First-principles data

crystal	symmetry	functional	remark	directionally averaged hole effective mass (harmonic mean) [m_e]
hafnium oxide (HfO2)	P3_121, No. 152	WC	doubtful	1.855